Calculated properties

Crystal; Space group; System; Theory; Remark; Result
PtSeTe; -; neutral Se vacancy (site 1 of 3) in a sheet, 36-atom cell; PBE; -; "out-of-plane distance between the outermost atoms 14.24 Å; average outward displacement of the defect's nearest neighbors 0.078 Å; greatest distance moved by any host atom 0.199 Å"
Be₄Se₃S; No. 215; neutral missing S atom (v(S)), 64-atom supercell, referenced to the pure elements; LDA; doubtful: it includes the strain energy of another functional's geometry; formation energy E_f 5.6 eV